Calculated properties

Calculations on interstitial O in SrCa3O4 [Pm-3m] with HSE06 (remark: further charges may be stable) yield a (0/2-) level relative to the valence band maximum of 3.04 eV and a (0/2-) level's depth below the conduction band minimum of 1.98 eV.
With r²SCAN, we obtain for the (011) face of Na2CaP2O7 [P-1] (Ca termination above 2 O, from the bulk band edges) an electron affinity (EA) of -0.08 eV.
With HSE06, we obtain for V(Zn) in 8H-ZnS (Wyckoff position 2b at (1/3, 2/3, 0.12)) a (2+/0) level relative to the valence band maximum of 0.60 eV, a (2+/0) level's depth below the conduction band minimum of 2.79 eV, a (0/-) level relative to the valence band maximum of 1.00 eV, a (0/-) level's depth below the conduction band minimum of 2.38 eV, a (-/2-) level relative to the valence band maximum of 1.07 eV and a (-/2-) level's depth below the conduction band minimum of 2.32 eV.
Calculations on vanadium on the La site in rock-salt LaP (at the chemical potential limit most favorable to the defect) with r²SCAN+rVV10 with HSE06 band edges (remark: further charges may be stable) yield a ΔEf(q = +2) with the Fermi energy at the VBM of 2.51 eV and a ΔEf(q = +1) with the Fermi energy at the VBM of 2.56 eV.